Computed values

crystal, space group, case, method, surface formation energy [J m-2]
PbHg6Cd11Se6S12, P1, (2-11)-oriented surface, r2SCAN+rVV10, 0.4